Simulation summary

Compound; Method; Remark; Work of separation [J/m²]
trigonal BaMg2Sb2(0001) with a cubic Nb(111) overlayer; r²SCAN+rVV10; this method failed a lab check: work of separation; 2.50